DFT results

HSE06 hybrid DFT predicts that the point defect Cu_Mg (next to 1 Mg, 3 Ru and 12 Zn) in Mg3RuZn8 (P3m1, trigonal) (1 in 9) has a substitution energy of 0.88 eV.

r2SCAN meta-GGA predicts that the point defect Sc_Ba in Ba2Nb5O9 (P4/mmm, tetragonal) (1 in 4) has a substitution energy of 2.65 eV.